Calculated properties

1. perovskite PbZrO3, stress-free, space group R3c, pseudocubic axes a ≤ b ≤ c: LDA (remark: not checked against measurements; the cell is polar, so this may be a frozen ferroelectric's response) ionic polarization from formal charges 41.4 μC/cm²